| Compound | Symmetry | Case | Method | Remark | Result |
|---|---|---|---|---|---|
| NbPd₂V | #123 | - | rMS-RPBEl | - | volume per atom 15.0 Å³/atom |
| K2BaSnI6 | R3 | - | HSE | - | calculated energy band gap 3.62 eV |
| gallium niobate | #12 | -1.5% equibiaxial strain in (001) | r²SCAN | - | ΔE vs. the undeformed cell 6.508 meV atom⁻¹; mean in-plane stress (negative in compression) -5.671 GPa |
| aluminum niobate | #13 | -1% equibiaxial strain in (100) | SCAN0 | - | calculated energy band gap 5.92 eV |
| As₅BGa₄ | #119 | -2% strain applied along the [100] axis | HSE | - | calculated energy band gap 1.07 eV |
| TiSHI | R3m | - | rVV10 | - | volume per atom 18.0 Å³/atom |
| aluminum monoxycarbide | #115 | - | GGA-PBEsol | - | formation energy per atom -1.26 eV atom⁻¹ |
| BeMn₃Te₄ | #156 | - | MGGAC | not the ground state | magnetization M 1.87 μ_B/atom |
| L10 MnRh | #123 | - | HSE | without LO-TO splitting | highest phonon wavenumber at q = 0 (without LO–TO splitting) 219 1/cm |
| HfCu | Pmma | - | GGA-PBEsol | - | formation energy per atom -0.10 eV atom⁻¹ |
| V3Te | Pm-3n | - | r²SCAN | - | D_calc 7.979 g/cm^3; average distance from each atom to its closest neighbor 2.516 Å; cell length a 4.887 Å; avg. NN distance at the V site (14 neighbors) 2.840 Å |
| TaTe₆Zr₂ | #164 | - | HSE06+D3(BJ) | - | volume per atom 26.2 Å³/atom |
| Pt₅S₃Se₅Te₂ | #156 | -2% equibiaxial strain in (0001) | r2SCAN+D3(BJ) | - | electronic DOS in a window of about ±0.4 eV centered on the Fermi energy 0.209 states/eV per atom; ΔE vs. the undeformed cell 9.450 meV atom⁻¹; mean in-plane stress (negative in compression) -3.536 GPa |
| Sc2S2Te | Immm | - | LMBJ | - | hole effective mass mh* harmonically averaged over directions 0.337 m₀ |
| Al₄CuIr | #166 | - | HSE | - | formation energy per atom -0.50 eV atom⁻¹ |
| SnSi6C7 | I-4m2 | - | GGA-PBEsol | without LO-TO splitting | highest phonon wavenumber at q = 0 (without LO–TO splitting) 905 1/cm |
| NbSi₂Ti | #31 | - | LDA | doubtful: it includes the strain energy of another functional's geometry | formation energy per atom -0.74 eV atom⁻¹ |
| TiOsIn2 | F-43m | - | r²SCAN | - | D_calc 11.05 g/cm^3; average distance from each atom to its closest neighbor 2.837 Å; cell length a 6.552 Å; avg. NN distance at the In site (8 neighbors) 2.837 Å |
| CdMg₄S₅ | #119 | - | r²SCAN | - | calculated minimum vertical band gap 3.257 eV |
| ScHfZr3 | Cm | +2.4% biaxial strain in the (001) plane | HSE | without LO-TO splitting | highest phonon wavenumber at q = 0 (without LO–TO splitting) 186 1/cm |
| AsCsF₆K | #156 | - | GGA-PBEsol | without LO-TO splitting | highest phonon wavenumber at q = 0 (without LO–TO splitting) 504 1/cm |
| RbAlPH | P63mc | +3% biaxial strain in the (0001) plane | SCAN | - | calculated energy band gap 2.38 eV |
| Ba2CdO3 | Immm | - | MACE-MPA-0 (machine-learned potential) | - | formation energy per atom -2.12 eV atom⁻¹ |
| CaCuPtSi₂ | #119 | +2.4% biaxial strain parallel to (001), zero out-of-plane strain | HSE | - | min. optical phonon freq. at Γ (imag. as negative) 73.92 1/cm |